one Mo atom on defect-free freestanding single-layer 1H-WSe2, activated state for permeation through the membrane | r²SCAN+rVV10 | magnitude of z relative to the sheet midplane: 1.13 Å | Q_B(Mo): 0.76 e | m_Hirshfeld(Mo): 0.00 Bohr magnetons | total spin magnetic moment: 0 Bohr magnetons | nearest-neighbor Mo–Se distance: 2.39 Å | nearest-neighbor Mo–W distance: 2.39 Å
Au adatom on free-standing 1H-MoS2 monolayer with a Mo monovacancy, at the site of strongest binding | r²SCAN+rVV10 | magnitude of z relative to the sheet midplane: 0.01 Å | Q_B(Au): 0.32 e | m_Hirshfeld(Au): 0.10 Bohr magnetons | total spin magnetic moment: 1 Bohr magnetons | nearest-neighbor Au–S distance: 2.35 Å | nearest-neighbor Au–Mo distance: 2.83 Å
single W atom on a freestanding hexagonal-phase SiO2 bilayer, pristine, at its final position after adsorption | r²SCAN+rVV10 (remark: this method missed its lab check) | magnitude of z relative to the sheet midplane: 4.52 Å
one Sc atom on free-standing monolayer 1H-WSe2 with two Se vacancies, one in each face and as close as they can be, at the transition state for passing through | r²SCAN+rVV10 | magnitude of z relative to the sheet midplane: 0.79 Å | Q_B(Sc): 1.43 e | m_Hirshfeld(Sc): 0.00 Bohr magnetons | total spin magnetic moment: 1 Bohr magnetons | nearest-neighbor Sc–W distance: 2.63 Å | nearest-neighbor Sc–Se distance: 2.70 Å